[r2SCAN] WFeO4Cl [P4/nmm], nanosheet, 2 layers thick (remark: not the ground state): E_vac − E_VBM = 8.4 eV
[PBEsol] PdAu6Cu [P4/mmm], neutral Au-on-Cu antisite, 32-atom cell: DOS near E_F (about ±0.4 eV) = 0.317 states/eV per atom
[optB88-vdW] Ta2S, P substituting for S (PS) in a sheet, 1/8 substitution (remark: doubtful): WF = 4.4 eV
[r2SCAN] WFePt2 [I4/mmm], (100) surface, 3.8 Å film: WF = 5.1 eV
[BEEF-vdW] Ni4PtFe4Mn(110) slab [P4mm], 7.2 Å thin film: DOS near E_F (about ±0.2 eV) = 1.020 states/eV per atom, near-E_F spin polarization = -58.76 %, largest single-site spin moment (m_max) = 3.969 μ_B
[AM05] InZn2Hf3, thin film exposing the (101) face, ~12 Å thick ({301} of the parent tetragonal lattice), outermost Zn replaced by Al: DOS near E_F (about ±0.2 eV) = 0.983 states/eV per atom
[PBEsol] RuLiF6 [P312], neutral He interstitial (He(i)), 24-atom host supercell, chemical potentials taken from the elemental phases: ΔE_f = 0.6 eV
[SOGGA] Ge7Si4C3 [Cm]: DOS near E_F (about ±0.4 eV) = 0.116 states/eV per atom
[HSE06] FrRb2TaTe4 [I-42m]: theoretical minimum direct band gap = 2.089 eV
[HSE06] ordered AgBS0.5Se1.5 [P1]: median energy of optical excitations = 5.987 eV
[r2SCAN] PdMoHf2(110) slab [Fm-3m], 6.9 Å thin film: average nearest-neighbor distance = 2.788 angstrom, geometric slab thickness excluding atomic radii = 4.545 angstrom, min. internuclear distance = 2.772 angstrom
[LAK] ordered Co2FeSi0.75Ge0.25 [Pm-3m]: DOS near E_F (about ±0.4 eV) = 0.165 states/eV per atom, near-E_F spin polarization = 81.19 %, largest single-site spin moment (m_max) = 3.153 μ_B, ΔH_mix relative to Co2FeSi (Fm-3m) and Co2FeGe (Fm-3m) = 2.509 meV atom⁻¹